DFT results

Formula & Space group & Case & Method & Result \\
\hline
Tb2Fe3Al & P63/mmc & (10-11) surface & r²SCAN & surface energy 1.5 J/m² \\
CuCd$_{2}$GaS$_{4}$ & Cm & - & r²SCAN & compression modulus 64 GPa \\
Nb3Mo3AlSi & R3 & - & r²SCAN & magnetization M 0.0 μB per atom \\
cubic Mg$_{3}$As$_{2}$ & Ia$\bar{3}$ & - & TASK & theoretical E$_{g}$^dir − E$_{g}$ (TASK) 0.00 eV \\